We ran Tersoff (force field) on a (001) slab of Si2C3 (C2/m, monoclinic) (16.9 Å film) and found that its surface energy is 2.32 J/m².
When a (11-20) slab of Zr2Co2PSb (R3m, rhombohedral) (6.3 Å film) is calculated with PBEsol (remark: doubtful: it includes the strain energy of another functional's geometry), the surface energy is 2.13 J/m².